Computed values

GGA-PBEsol predicts that AgCd2AlSe4 (Cm, monoclinic) (remark: doubtful: the gap is so narrow that the bands may be inverted) has an electron band mass of 0.07 m_e.

PET-OMat-S (machine-learned potential) predicts that Ta2W7 (P-3m1, trigonal) has a bulk modulus B0 of 271 GPa.

PET-OMat-S (machine-learned potential) predicts that CdHgS2 (Pna2_1, orthorhombic) ((001) plane strained biaxially by -0.75%) has a ΔE vs. the undeformed cell of 0.809 meV atom⁻¹ and an avg. in-plane stress (+ = tension) of -0.651 GPa.

rev-vdW-DF2 predicts that AsTe2 (C2/m, monoclinic) (uniaxially strained by -2% along [100]) has a first-shell Te bond distance (max.) of 2.961 Å and a mean transverse normal strain of 0.956 %.

HSE predicts that magnesium metatitanate (Cmcm, orthorhombic) (lattice fixed to that of MgSiO3) has a theoretical smallest direct gap of 3.348 eV. Measurements on unstrained MgTiO3 (geikielite, R-3) find a band gap of 3.7 eV.

MGGAC gives LiBaBi (P6_3/mmc, hexagonal) a theoretical electronic band gap of 1.09 eV.

PET-OMat-S (machine-learned potential) gives NaBaCdSb (P4/nmm, tetragonal) (remark: without LO-TO splitting) a highest optical phonon frequency at Γ of 126 cm-1.

WC predicts that Rb2GeClBr3 (Immm) has an electron band mass of 0.16 m_e.

r²SCAN predicts that Be2Ge2PSbAs2 (Pm, monoclinic) (ordered, space group P1, 50% unlike pairs) has a formation energy of -0.12 eV per atom.

PET-OMat-S (machine-learned potential) gives CeSF (P4/nmm) (-0.75% biaxial strain in the (001) plane) a ΔE vs. the undeformed cell of 0.907 meV atom⁻¹ and an avg. in-plane stress (+ = tension) of -1.075 GPa.

PET-MAD-S 1.6+D3(BJ) (machine-learned potential) gives Ge13SiC2 (Cm, monoclinic) a volume of 19.3 Å³ per atom.

SCAN+rVV10 gives Sc5PtAu4 (P4/mmm, tetragonal) a formation energy of -1.16 eV per atom.

vdW-DF2 predicts that HfSnS3Se (Pm) has a Poisson's ratio (Hill) of 0.271.

GGA-PBEsol gives BaAl2Ga2O7 (P63/m) (at 1.5 GPa) a volume of 12.1 Å³ per atom.

HSE gives PbSn2Mg2Te5 (I4mm, tetragonal) a volume of 30.4 Å³ per atom.

r²SCAN gives Ti3MoIn2 (Cmmm, orthorhombic) a theoretical density of 7.296 g/cc, an avg. NN distance rNN of 2.745 Å, a lattice parameter a of 4.644 Å, a lattice constant b of 13.61 Å, a c-axis length of 3.380 Å and an average In-site bond length (14 nearest neighbors) of 3.065 Å.

GGA-PBEsol predicts that FeCo4Ni8 (C2/m, monoclinic) (under an applied pressure of 8 GPa) (remark: doubtful: the average over energy may be far from the value at the Fermi level itself, and can even change the other way) has a DOS near EF (about ±0.4 eV) of 1.115 states/eV per atom.

HSE predicts that Li3VTe4 (P-43m, cubic) has a theoretical electronic band gap of 1.84 eV.

LDA predicts that Sc5IrIn4 (P4/mmm, tetragonal) has a theoretical electronic band gap of 0.00 eV.

PET-OMat-S (machine-learned potential) gives Ag5Zn2 (P-1, triclinic) (remark: without LO-TO splitting) a highest optical phonon frequency at Γ of 154 cm-1.

PBEsol+DMFT predicts that VPd3 (P6_3/mmc, hexagonal) ((0001) plane strained biaxially by -0.75%) has a largest paramagnetic-state d-shell local moment at long times of 1.224 μB, a max. d-shell μ_inst of 2.235 μB and a quasiparticle mass renormalisation of 2.009.

SCAN predicts that V2Pt3Zn (P4/mmm, tetragonal) ((110) plane strained biaxially by +1.6%) has a theoretical electronic band gap of 0.00 eV.

HSEsol predicts that HfNi2Zn (P4/mmm, tetragonal) has a lowest zone-center optical phonon frequency (negative if imaginary) of 106.2 cm-1.

DD-r2SCANH gives niobium(V) oxide (C2/m, monoclinic) (sheared by +1.5% between the [001] and [010] axes) a theoretical smallest direct gap of 5.251 eV. As measured, unstrained Nb2O5 (orthorhombic, Pbam) has a band gap of 3.5 eV.